| Formula | Case | Theory | Remark | Result |
|---|---|---|---|---|
| unsupported 4-cation-layer (010) slab cleaved from ferroelectric o-HfO2 (Pca21) | polar axis ∥ c, surface O-to-F exchange (2 F per O) at a coverage of 2 exchanged O per 26 Å² on each face | HSE06 on r2SCAN+rVV10 geometries | not checked against measurements; the bare film is only metastable; it may have no barrier to the lower form; only metastable | E_sub per substitution of 2 F for one O on the pristine slab, using HF and producing H2O (negative when energetically favoured) -2.334 eV; IP − IP_bare (each from the bulk valence band edge and averaged over both faces) 1.13 eV |
| unsupported 6-cation-layer (101) slab cleaved from ferroelectric o-ZrO2 (Pca21) | polarization along c, per 37 Å² cell: 3 H2O on each side, 1 H⁺ removed from the positive side and added to the negative side | one-shot HSE06 on r2SCAN+rVV10 orbitals and geometries | not checked against measurements; the bare film is only metastable | H2O adsorption energy per cell relative to the bare film (negative = favorable) -7.978 eV |
| free-standing Hf0.5Zr0.5O2 slab (parent phase: tetragonal P42/nmc, orientation: (101), cation layers: 5) | 1 NH3 adsorbed on each side of the slab per 45 Å² cell, Hf and Zr on alternating planes, indexed to a 3.6 × 3.6 × 5.2 Å bulk cell | LDA on r2SCAN+rVV10 geometries | not checked against measurements; the bare film is only metastable; it may have no barrier to the lower form; only metastable | energy of adsorption on the initially bare film, per NH3 (negative when energetically favoured) -1.613 eV |